First-principles data

[PBEsol] Cd6S4SeTe (space group P3m1, #156), neutral vacancy on the Cd sublattice (site 4 of 6), periodic cell with 36 atoms (remark: doubtful): net spin moment of the cell = 0.222 μB, largest spin moment on one atom = 0.111 μB
[AM05+SOC] SrRhO6At (space group P312, #149), neutral H in an interstitial position, periodic cell with 27 atoms: net spin moment of the cell = 0.996 μB, largest spin moment on one atom = 0.279 μB, largest orbital moment on one atom, in size = 0.004 μB
[r2SCAN+D3(BJ)-ATM] ordered Sn0.25Ge0.75O2 (space group Pmmm, #47), substitutional Al impurity at the Ge site (site 3 of 3), 1-in-9 replacement (remark: doubtful): net spin moment of the cell = 0.287 μB, largest spin moment on one atom = 0.043 μB
[N12] ordered Mg0.5Cd0.5I2 (space group R-3m, #166), substitutional Cu impurity at the Cd site, 1-in-4 replacement: net spin moment of the cell = 1.001 μB, largest spin moment on one atom = 0.279 μB
[vdW-DF-cx] Sr3CaIrO6 (space group R-3c, #167), substitutional Cl impurity at the O site, 1-in-24 replacement: net spin moment of the cell = 2.985 μB, largest spin moment on one atom = 0.543 μB
[AM05] SrCaMgPAs (space group Cmc21), Si substituting for P, 1 in 6 (remark: doubtful: the moment doesn't fit the electron count, so bands are partly filled on this k-mesh): net spin moment of the cell = 0.832 μB, largest spin moment on one atom = 0.127 μB
[PBEsol] Na2MnSiO4 (space group Pc), Li substituting for Na (site 1 of 2), 1 in 8: net spin moment of the cell = 20 μB, largest spin moment on one atom = 4.046 μB
[TASK] K2NaCrH6 (space group Fm-3m, #225), neutral vacancy on the H sublattice, periodic cell with 30 atoms: net spin moment of the cell = 9.997 μB, largest spin moment on one atom = 3.720 μB
[HSE06] Pb5SnSe3Te3 (space group Cm), neutral Sn-on-Te antisite (site 1 of 3), 36-atom cell (remark: doubtful: the k-mesh, or the interpolation on it, may be too coarse): net spin moment of the cell = 0.000 μB, largest spin moment on one atom = 0.000 μB
[PBEsol+U] BaSr2CrF8 (space group P-1, #2), neutral Cu in an interstitial position, periodic cell with 36 atoms: net spin moment of the cell = 11 μB, largest spin moment on one atom = 3.817 μB
[r2SCAN+rVV10] CrTi2ZrN4 (space group P4/mmm, #123), neutral vacancy on the Zr sublattice, periodic cell with 32 atoms (remark: doubtful): net spin moment of the cell = 10.88 μB
[r2SCAN50] Cs3RbCd2Pb2 (space group Pm), neutral Cs vacancy (site 3 of 3), 32-atom cell: net spin moment of the cell = 1 μB, largest spin moment on one atom = 0.202 μB
[r2SCAN+D3(BJ)-ATM] chalcopyrite copper gallium diselenide, substitutional Na impurity at the Ga site, 1-in-10 replacement (remark: doubtful: the moment doesn't fit the electron count, so bands are partly filled on this k-mesh): net spin moment of the cell = 1.185 μB, largest spin moment on one atom = 0.066 μB
[rVV10] HfTiSnS6 (space group P3m1), neutral Hf vacancy, 36-atom cell (remark: doubtful: the moment doesn't fit the electron count, so bands are partly filled on this k-mesh): net spin moment of the cell = 0.667 μB, largest spin moment on one atom = 0.112 μB
[PBEsol] rhombohedral BTO (space group R3m, #160), substitutional Si impurity at the O site, 1-in-21 replacement: net spin moment of the cell = 2 μB, largest spin moment on one atom = 0.627 μB
[r2SCAN+rVV10] chalcopyrite AgInS2 (space group I-42d), Rh substituting for Ag, 25% Rh: net spin moment of the cell = 2.042 μB, largest spin moment on one atom = 1.469 μB